MS0 run on triclinic Cs6Li9S2Br13 in P1, far pair finished: total spin moment ms of the cell = 2 μB, largest local spin magnetic moment μ_spin = 0.469 μB